Simulation summary

formula  system  functional  remark  result
dissociation of adsorbed RhCl(PF3)2 into adsorbed Rh(PF3)2 and Cl on CO-precovered Rh(211) (7.3 CO per nm²)  1.78 nm² of surface per periodic cell  optB88-vdW//rev-vdW-DF2  the same calculation in rev-vdW-DF2 missed its lab check on clean surfaces' barriers; the clean surface's value is doubtful  transition-state energy relative to that on the clean surface, both referenced to the gas phase 1.01 eV
Zn(C2H5)2Cl(a) + WO2Cl(a) → WO2(C2H5)Cl(a) + Zn(C2H5)Cl(a) on a W(110) surface  -  optB88-vdW//rev-vdW-DF2  the same calculation in rev-vdW-DF2 missed its lab check; a bond is so stretched that an adsorbate may be little more than its pieces; the barrier may be far too high, as the path may not begin at the reactant's lowest pose; the path may not begin at the reactant's pose; only an estimate, as no saddle converged; a reactant or product has no intact minimum  energy barrier measured from the isolated adsorbed reactants 0.27 eV